Simulation summary

crystal & symmetry & theory & result \\
\hline
trigonal Nb3SeI6Br & P3m1 & r2SCAN+rVV10 & volume 30.6 Å³/atom \\
Ca2AgIn7 & P-4m2 & r²SCAN & DOS at E_F 0.20 per eV per atom \\
monoclinic Y2Co2Si2C & C2/m & r²SCAN & elastic stiffness constant C44 116 GPa; elastic stiffness constant C55 69.6 GPa; elastic stiffness constant C66 82.7 GPa; elastic stiffness constant C15 7.3 GPa; elastic stiffness constant C25 3.7 GPa; elastic stiffness constant C35 -24.8 GPa \\
orthorhombic BaZn4Ga2 & Cmmm & r²SCAN & avg. Bader vol. (Ba) 25.8 Å³; avg. Bader vol. (Zn) 17.3 Å³; avg. Bader vol. (Ga) 21.3 Å³ \\
Ca2Rh2Al & Immm & r²SCAN & average partial charge on calcium by Bader partitioning 1.32 e; average partial charge on rhodium by Bader partitioning -2.01 e; average partial charge on aluminum by Bader partitioning 1.38 e \\
Ba3Sr4Ca2 & C2/m & r²SCAN & Ba 5d partial density of states at the Fermi level per eV per Ba atom 0.91; Sr 4d partial density of states at the Fermi level per eV per Sr atom 0.65; Ca 3d partial density of states at the Fermi level per eV per Ca atom 0.39 \\
tetragonal Yb2Cu2In & P4/mbm & r²SCAN & In quadrupolar coupling constant C_Q (absolute value) 155 MHz; highest-frequency In NQR line 25.9 MHz \\
monoclinic MnP2S6 & C2 & r2SCAN+rVV10 & elastic stiffness constant C11 93.6 GPa; elastic stiffness constant C12 23.2 GPa; elastic stiffness constant C13 2.9 GPa; elastic stiffness constant C22 93.6 GPa; elastic stiffness constant C23 3.7 GPa; elastic stiffness constant C33 34.0 GPa \\